Calculated properties

N_Se adjacent to V_Se in the same Se plane, free-standing 2H-WSe2 single layer / rev-vdW-DF2 / most stable charge with Fermi level in mid gap -1 e
Te_P in free-standing monolayer phosphorene / HSE06 (remark: a charge is only barely stable) / most stable charge with Fermi level in mid gap 0.00 e / highest stable charge 1 e / lowest stable charge -1 e
W_S in freestanding 1L WS2 (2H phase, biaxial strain ε = +4%) / rev-vdW-DF2 / most stable charge with Fermi level in mid gap 0.00 e
free-standing 2H-MoSe2 ML with Ta at one Mo site and an H atom adsorbed beside it / dielectric-dependent range-separated hybrid r2SCAN / most stable charge with Fermi level in mid gap 0.00 e / highest stable charge 0.00 e / lowest stable charge -1 e
O2 substituting for S in freestanding monolayer 2H-MoS2 / dielectric-dependent range-separated hybrid r2SCAN / most stable charge with Fermi level in mid gap 0.00 e / only stable charge 0.00 e
free-standing 1T-SnSe2 monolayer with H at the Se site / HSE06 / most stable charge with Fermi level in mid gap 1 e / highest stable charge 1 e / lowest stable charge 0.00 e
vanadium on Mo's site in free-standing monolayer 2H-MoTe2 / HSE06 / most stable charge with Fermi level in mid gap -1 e / highest stable charge 0.00 e / lowest stable charge -1 e
an adatom of Pd on free-standing monolayer h-BN / rev-vdW-DF2 / most stable charge with Fermi level in mid gap 0.00 e
O adatom on free-standing monolayer InSe / rev-vdW-DF2 / most stable charge with Fermi level in mid gap 0.00 e
an adatom of S on the S face on free-standing monolayer MoSSe (Janus 2H) / r2SCAN+rVV10 / most stable charge with Fermi level in mid gap 0.00 e
isolated Se adatom on an unsupported 1T-ZrSe2 monolayer / rev-vdW-DF2 / most stable charge with Fermi level in mid gap 0.00 e
vacancy of Te beside a vacancy of Te across the layer in free-standing monolayer 2H-WTe2 / rev-vdW-DF2 / most stable charge with Fermi level in mid gap 0.00 e
Cd on Sn's site in free-standing monolayer 1T-SnS2 / HSE06 / most stable charge with Fermi level in mid gap 0.00 e / highest stable charge 1 e / lowest stable charge -2 e
isolated In adatom on an unsupported 1T-PtSe2 monolayer / dielectric-dependent range-separated hybrid r2SCAN / most stable charge with Fermi level in mid gap 1 e / highest stable charge 1 e / lowest stable charge -1 e
Zn substitutional at the Ga site of freestanding single-layer GaSe / r2SCAN+rVV10 / most stable charge with Fermi level in mid gap -1 e
free-standing 1T-HfS2 monolayer with Sn at the S site / dielectric-dependent range-separated hybrid r2SCAN (remark: a further charge may be stable; a charge is only barely stable) / most stable charge with Fermi level in mid gap 2 e / highest stable charge 2 e / lowest stable charge -2 e